Simulation summary

## C interstitial at the asymmetric Σ33 (-2 -13 5)/(-3 -3 2) grain boundary in bcc Mo (misorientation angle 33.6°), site ranked 16 of 76 from the most stable by a learned potential, 0.72 solute atoms per nm²
RPBE results
remark: not checked against measurements
segregation energy from its most stable site in bulk Mo (negative if bound): -1.64 eV